With CHGNet 0.3.0+D3(BJ) (machine-learned potential), we obtain for perovskite KNiF3 in Pm-3m, no. 221 (+1.6% biaxial strain parallel to (001)) an energy difference ΔE with respect to the unstrained lattice of 2.053 meV atom⁻¹ and an avg. in-plane stress (+ = tension) of 1.553 GPa. With rev-vdW-DF2, we obtain for WMoS2Te2 in P-6m2, no. 187 (+1.6% biaxial strain parallel to (10-10)) an energy difference ΔE with respect to the unstrained lattice of 3.298 meV atom⁻¹ and an avg. in-plane stress (+ = tension) of 1.553 GPa. With GGA-PBE, we obtain for HfCoGe2Si2 in R3m, no. 160 (-3% biaxial strain parallel to (11-20)) (remark: doubtful) an energy difference ΔE with respect to the unstrained lattice of 22.75 meV atom⁻¹. With GGA-PBEsol, we obtain for Rb2Pd3Se4 in Fddd, no. 70 (-1.5% biaxial strain parallel to (001)) an energy difference ΔE with respect to the unstrained lattice of 2.310 meV atom⁻¹ and an avg. in-plane stress (+ = tension) of -0.921 GPa. With GFN1-xTB (tight binding), we obtain for 4H-SiC (biaxially strained by +1% in the (10-10) plane, cell otherwise fixed) an energy difference ΔE with respect to the unstrained lattice of 3.511 meV atom⁻¹ and an avg. in-plane stress (+ = tension) of 4.884 GPa. Calculations on CuGaPCl in R3m, no. 160 (under uniaxial strain of +1.5% in the [0001] direction) with PET-MAD-S 1.6 (machine-learned potential) yield an energy difference ΔE with respect to the unstrained lattice of 1.379 meV atom⁻¹ and an axial stress under uniaxial loading (tensile positive) of 1.506 GPa. With GGA-PBE, we obtain for AgInBr2 in P-3m1, no. 164 (+1.5% biaxial strain parallel to (0001)) an energy difference ΔE with respect to the unstrained lattice of 0.963 meV atom⁻¹ and an avg. in-plane stress (+ = tension) of 0.404 GPa. Calculations on a free-standing 2D crystal of SnPt3S2Se6 (uniaxial Δa/a_0 = -1.6%, with a the shortest lattice vector) with GFN1-xTB (tight binding) yield an energy difference ΔE with respect to the unstrained lattice of 1.610 meV atom⁻¹ and an in-plane uniaxial stress (+ tensile, − compressive) of -0.819 N/m. Calculations on Ga2AlAs3 in P3m1, no. 156 (biaxially strained by +2.4% in the (0001) plane, cell otherwise fixed) with r²SCAN yield an energy difference ΔE with respect to the unstrained lattice of 14.53 meV atom⁻¹ and an avg. in-plane stress (+ = tension) of 3.990 GPa. Calculations on zinc-blende GaSb in F-43m (-0.75% uniaxial strain along [110]) with DFT-LDA yield an energy difference ΔE with respect to the unstrained lattice of 0.447 meV atom⁻¹ and an axial stress under uniaxial loading (tensile positive) of -0.701 GPa. Calculations on Cd3In2GeO8 in Cm, no. 8 (under uniaxial strain of -2% in the [100] direction) with MACE-MPA-0 (machine-learned potential) yield an energy difference ΔE with respect to the unstrained lattice of 2.464 meV atom⁻¹ and an axial stress under uniaxial loading (tensile positive) of -2.756 GPa. Calculations on Nb2Mo2SSe7 in P3m1, no. 156 (under uniaxial strain of -1.6% in the [1-100] direction) with PBE+D3(BJ) yield an energy difference ΔE with respect to the unstrained lattice of 2.628 meV atom⁻¹ and an axial stress under uniaxial loading (tensile positive) of -2.494 GPa.